Calculated properties

the study of a defect (r2SCAN+rVV10, against HSE06's band edges) run on Cs2SiS3 [C2/m], P on S's site finished: defect formation energy at mid-gap under the most favorable growth conditions = 0.62 eV
r2SCAN+rVV10 run on B2 YbRh finished: total magnetic moment per atom = 0.29 μB/atom
HSE06 run on NaCuO2 [C2/m, no. 12] finished: calculated minimum direct energy gap = 2.91 eV
VASP (mBJ) run on 0.5 µm Al3GaAs3P film with a doping density of 1 × 10^15 cm^-3 (remark: an upper limit) finished: log10 tunneling leakage at breakdown = -20 A/cm²